At the r2SCAN+rVV10 on rescaled rev-vdW-DF2 geometries level, outward diffusion of H at the Ru(0001) surface (the most weakly bound atom of an adsorbed layer of 15.7 H atoms/nm² (9 per cell), with the others left on the surface, from its most stable site 2.15 to 4.3 Å deep to that up to 2.15 Å deep) (remark: not checked against measurements; not the effective barrier, as the route passes a lower minimum that would trap the atom) shows an ETS − EIS without zero-point energy of 0.71 eV.